Computed values

PBE run on MgZnO2 (P3m1), -1% uniaxial strain along [1-100] finished: energy relative to the unstrained cell = 0.512 meV/atom, uniaxial stress, positive in tension = -1.227 GPa
PET-OMat-S (machine-learned potential) run on ordered Ta0.5Nb0.5Ru3 (P4/mmm), +1.5% uniaxial strain along [100], other dimensions held finished: energy relative to the unstrained cell = 3.381 meV/atom, uniaxial stress, positive in tension = 4.822 GPa
PBEsol run on ordered CuIn0.5Ga0.5O2 (C2/m), -2% uniaxial strain along [001] finished: energy relative to the unstrained cell = 2.759 meV/atom, uniaxial stress, positive in tension = -3.427 GPa
PBEsol run on ordered MgS0.5Te0.5 (P3m1), +2% biaxial strain in the (0001) plane finished: energy relative to the unstrained cell = 3.905 meV/atom, mean in-plane stress, positive in tension = 1.089 GPa
PET-OMAD-S (machine-learned potential) run on LuTa3O9 (P21/m), -0.75% biaxial strain in the (100) plane finished: energy relative to the unstrained cell = 1.082 meV/atom, mean in-plane stress, positive in tension = -1.920 GPa
r2SCAN run on PbCl2 (lead chloride) (Fm-3m), +3% uniaxial strain along [110], other dimensions held finished: energy relative to the unstrained cell = 3.991 meV/atom, uniaxial stress, positive in tension = 1.640 GPa
optB88-vdW run on cubic BaZrO3 (Pm-3m), +2% biaxial strain in the (111) plane, other dimensions held finished: energy relative to the unstrained cell = 13.48 meV/atom, mean in-plane stress, positive in tension = 6.788 GPa
PET-OMat-S (machine-learned potential) run on Co3Pd (R-3m), -2.25% biaxial strain in the (0001) plane, other dimensions held finished: energy relative to the unstrained cell = 18.66 meV/atom, mean in-plane stress, positive in tension = -10.98 GPa
rev-vdW-DF2 run on GeBi2Sb2Te7 (P-3m1), -3% uniaxial strain along [11-20] finished: energy relative to the unstrained cell = 5.107 meV/atom, uniaxial stress, positive in tension = -1.683 GPa
MACE-MPA-0 (machine-learned potential) run on ordered Ga0.5Al0.5N (P3m1), -1% uniaxial strain along [1-100] finished: energy relative to the unstrained cell = 0.965 meV/atom, uniaxial stress, positive in tension = -2.755 GPa
PET-MAD-S 1.6 (machine-learned potential) run on cubic potassium hexabromostannate, -1.5% biaxial strain in the (110) plane finished: energy relative to the unstrained cell = 1.414 meV/atom, mean in-plane stress, positive in tension = -0.471 GPa
PET-OMat-S (machine-learned potential) run on Sn2Cu3Ni3 (Pm), +3% biaxial strain in the (001) plane finished: energy relative to the unstrained cell = 15.68 meV/atom, mean in-plane stress, positive in tension = 5.942 GPa
GFN1-xTB (tight binding) run on rock-salt lead telluride (Fm-3m), +2.4% biaxial strain in the (111) plane, other dimensions held finished: energy relative to the unstrained cell = 21.43 meV/atom, mean in-plane stress, positive in tension = 4.513 GPa
PBEsol run on Hg2CdTe3 (Imm2), -2.4% biaxial strain in the (001) plane finished: energy relative to the unstrained cell = 5.112 meV/atom, mean in-plane stress, positive in tension = -0.988 GPa
PET-MAD-S 1.6 (machine-learned potential) run on WTa3C4 (R-3m), -2% uniaxial strain along [0001] finished: energy relative to the unstrained cell = 3.732 meV/atom, uniaxial stress, positive in tension = -5.505 GPa
SevenNet-0+D3(BJ) (machine-learned potential) run on 2H-SnS2 (P-3m1), +2.4% biaxial strain in the (0001) plane, other dimensions held finished: energy relative to the unstrained cell = 10.94 meV/atom, mean in-plane stress, positive in tension = 3.061 GPa